Computed values

anatase IrO2, (110) facet, 5.5 Å thick film | r2SCAN | surface energy: 1.71 J/m²
HfO4Si [P4/nbm], (100) facet, 7.5 Å thick film | PBEsol | surface energy: 0.97 J/m²
theta-NTa [P-6m2], (11-20) facet, 7.4 Å thick film | PET-OMat-S (machine-learned potential) | surface energy: 2.61 J/m²
O5Ta2 [Cmmm], (010) facet, 19.7 Å thick film | AM05 | surface energy: 0.71 J/m²
Al6CuIrMo [I4mm], (100) facet, 8.0 Å thick film | r2SCAN | surface energy: 1.42 J/m²
h-Al2Ti, (010) facet, 12.0 Å thick film | PBE (remark: doubtful: it includes the strain energy of another functional's geometry) | surface energy: 1.54 J/m²
AlBi2In [Amm2], (010) facet, 6.0 Å thick film | PBEsol | surface energy: 0.30 J/m²
Na [P63/mmc], (0001) facet, 6.2 Å thick film | PBEsol+D3(BJ) | surface energy: 0.33 J/m² [experiment: Na (bcc, Im-3m): mean surface energy 0.273 J/m² (polycrystal, ultrasonic measurement)]
CdLa2Si [Amm2], (010) facet, 9.1 Å thick film | PBE+D3(BJ) (remark: doubtful: it includes the strain energy of another functional's geometry) | surface energy: 1.17 J/m²
Ge2Th [I41/amd], (110) facet, 5.7 Å thick film | PBEsol | surface energy: 0.93 J/m²
MgO3Si [C2/m], (100) facet, 18.5 Å thick film | rigid-ion Morse (force field) | surface energy: 0.89 J/m²
ZrTiSi2 [Pmn21], (100) surface, 3.7 Å film | LDA (remark: doubtful: it includes the strain energy of another functional's geometry) | surface energy: 2.23 J/m²
Cd2Hg3SeTe4 [Imm2], (100) surface, 6.8 Å film | MACE-MPA-0 (machine-learned potential) | surface energy: 0.13 J/m²
Au3Zn [Pm-3m], (111) facet, 11.6 Å thick film | LDA (remark: doubtful: it includes the strain energy of another functional's geometry) | surface energy: 1.32 J/m²
C40 NbSi2 [P6422], (0001) surface, 8.8 Å film | r2SCAN (remark: doubtful: it includes the strain energy of another functional's geometry) | surface energy: 2.34 J/m²
Fe [Im-3m], (111) surface, 12.7 Å film | MACE-MPA-0 (machine-learned potential) | surface energy: 2.70 J/m² [experiment: Fe (Im-3m): mean surface energy 1.95 J/m² (in ultra high vacuum or helium)]
AgSe [F-43m], (110) surface, 4.2 Å film | PBE | surface energy: 0.23 J/m²
O2Zr [Pca21], (100) facet, 10.5 Å thick film | SevenNet-l3i5 (machine-learned potential) | surface energy: 1.07 J/m² [experiment: O2Zr (phase not stated): mean surface energy 0.6 J/m²]
wurtzite SeZn [P63mc], (10-10) facet, 6.9 Å thick film | WC (remark: doubtful: it includes the strain energy of another functional's geometry) | surface energy: 0.43 J/m² [experiment: SeZn (F-43m): surface energy 0.6 J/m² ((110) face, fracture energy, fracture experiments)]
Ge4NbTi [F222], (110) facet, 4.4 Å thick film | PBE | surface energy: 1.59 J/m²
GeRuSc [P-62m], (10-10) facet, 11.9 Å thick film | PET-OMAD-S (machine-learned potential) | surface energy: 2.10 J/m²
Cs2Rb [Fmmm], (010) facet, 18.9 Å thick film | PET-OMat-S (machine-learned potential) | surface energy: 0.03 J/m²
AsSbSnZn [R3m], (11-20) facet, 6.4 Å thick film | BLYP (remark: doubtful: it includes the strain energy of another functional's geometry) | surface energy: 0.29 J/m²
CsCl-type CsBr [Pm-3m], (110) surface, 12.0 Å film | SCAN (remark: doubtful: it includes the strain energy of another functional's geometry) | surface energy: 0.17 J/m²